First-principles data

low-density a-InGaZnO$_4$ (4.75 g/cm³) with interstitial H (charge -1, as a hydroxyl whose O is bonded to Zn at 1.94 Å, Zn at 2.13 Å, In at 2.17 Å, with the next O 2.45 Å from H) was studied in r2SCAN (remark: a learned potential made the glass; this method's wavenumbers just missed their lab check), where its harmonic O-H stretch wavenumber equals 3648 cm-1, its O-H bond length equals 0.972 Å and its Bader charge of H equals 0.60 e.